Formula, Symmetry, Method, Result, measured
Ba2ZrS4, I4/mmm, r2SCAN+rVV10, volume 28 Å^3/atom, -
monoclinic CrRh₂Se₄, "C2/m, no. 12", r2SCAN meta-GGA, chromium 3d occupation number per atom 4.8; Cr 3d-band center vs. E_F (occupied states) -2.55 eV; rhodium 4d occupation number per atom 8.0; Rh 4d-band center vs. E_F (occupied states) -3.06 eV; selenium 4p occupation number per atom 4.4; Se 4p-band center vs. E_F (occupied states) -4.24 eV, -
monoclinic RbNaZnS₂, "C2/c, no. 15", r2SCAN+rVV10, volume 25 Å^3/atom, -
orthorhombic K₂BaCaSb₂, "Pmc2₁, no. 26", HSE06 hybrid DFT, computed bandgap 1.8 eV, -
monoclinic Mg₃PdGa, "Pm, no. 6", r2SCAN meta-GGA, volume 18 Å^3/atom, -
rhombohedral LaSbO₃, "R3m, no. 160", r2SCAN meta-GGA, m_e* (∥ ab) 0.87 mₑ; electron effective mass along c 0.70 mₑ, -
A7 P, R-3m, r2SCAN+rVV10, heat of formation 0.1 eV per atom, P (red): formation enthalpy = -18.4 kJ/mol (298 K)
Gd[B(OH)4](SO4)·2H2O, P21/m, HSE06 hybrid DFT, computed bandgap 7.5 eV, -
monoclinic LaRuH₅, "P2₁/m, no. 11", r2SCAN meta-GGA, magnitude of C_Q(Ru) 98.6 MHz; highest NQR transition frequency for Ru 28.8 MHz, -
tetragonal ThMnPN, "P4/nmm, no. 129", r2SCAN meta-GGA, m_e* (∥ ab) 2.4 mₑ; electron effective mass along c 3.1 mₑ, -
tetragonal MnPd₂Cu, "P4/mmm, no. 123", r2SCAN meta-GGA, manganese 3d density of states at the Fermi energy per eV per manganese atom 0.18; palladium 4d density of states at the Fermi energy per eV per palladium atom 0.13; copper 3d density of states at the Fermi energy per eV per copper atom 0.085, -
orthorhombic CaV₂O(PO₄)₂, "Pnma, no. 62", r2SCAN+U, conduction-band effective mass 40.00 mₑ, -
orthorhombic PdCu₅Ge₂, "Pbam, no. 55", r2SCAN meta-GGA, density of states at the Fermi level 0.33 per eV per atom, -
Zn3V2TeO10, P21/c, r2SCAN meta-GGA, m_h* (17° from a*) 2.5 mₑ; hole eff. mass (b direction) 5.3 mₑ; hole effective mass at 17 degrees from the crystallographic c direction 6.1 mₑ, -
orthorhombic TlCu₄F₇, "Immm, no. 71", HSE06 hybrid DFT, largest sphere-integrated Cu moment magnitude 0.46 μB, -
triclinic BiVO(PO₄), "P1̄, no. 2", r2SCAN+U, second-order elastic constant C11 132 GPa; second-order elastic constant C12 48.3 GPa; second-order elastic constant C13 55.8 GPa; second-order elastic constant C22 185 GPa; second-order elastic constant C23 40.6 GPa; second-order elastic constant C33 147 GPa, -